With r2SCAN, we obtain for Sr<sub>3</sub>CePu<sub>2</sub>N<sub>6</sub> (space group C2/m, No. 12) a hole eff. mass (20° from a) of 0.76 m₀, a m<sub>h</sub>* along b of 1.6 m₀ and a m<sub>h</sub> at 20° to the (001) plane normal of 3.3 m₀.
With r²SCAN+U+rVV10 shifted to the HSE06 gap, we obtain for Fr2NiI5 (space group I4mm) an ordinary refractive index at 589 nm of 2.36 and a refractive index n<sub>c</sub> at 589 nm of 1.88.
With r²SCAN+rVV10, we obtain for Tl<sub>2</sub>AgUSe<sub>4</sub> (space group P2/m, No. 10) an energy above hull (E<sub>hull</sub>) of 45 meV/atom, an E<sub>coh</sub> per atom of 3.87 eV/atom, a density of 8.24 g/cm³ and a formation enthalpy with spin-orbit coupling of -0.758 eV/atom.
Calculations on AlTi<sub>3</sub>S<sub>6</sub> (space group P-1, No. 2) with r2SCAN yield an avg. Bader charge (Al) of 2.37 e, an avg. Bader charge (Ti) of 1.71 e and an avg. Bader charge (S) of -1.25 e.
Calculations on ScAg2Zn9 (space group R-3m) with r2SCAN yield a nearest-neighbour Zn–Zn distance of 2.50 angstrom, a d<sub>NN</sub>(Ag–Zn) of 2.85 angstrom and a d<sub>NN</sub>(Sc–Zn) of 2.93 angstrom.
With r²SCAN+rVV10, we obtain for Cs<sub>2</sub>ZrAs<sub>2</sub> (space group Ibam, No. 72) a main component V<sub>zz</sub> of the EFG tensor at Cs of -5.54 ×10²¹ V/m², an EFG asymmetry parameter η at the Cs site of 0.79, a magnitude of C<sub>Q</sub>(Cs) of 0.460 MHz, a highest zero-field quadrupole resonance frequency of the Cs nuclei of 0.092 MHz, a main component V<sub>zz</sub> of the EFG tensor at Zr of -10.2 ×10²¹ V/m² and an EFG asymmetry parameter η at the Zr site of 0.07.
With r2SCAN, we obtain for SrIn<sub>2</sub>Ge (space group P2<sub>1</sub>/m, No. 11) a hyperbolic bandwidth of 0.00 eV and a ⟨ε<sub>2</sub>^inter⟩ (800–2500 nm) of 33.
Calculations on LaAu2Zn4 (space group Cmmm) with r2SCAN yield an imaginary part of the interband dielectric function at 3 eV of 10 and an imaginary part of the interband dielectric function at 5 eV of 5.3.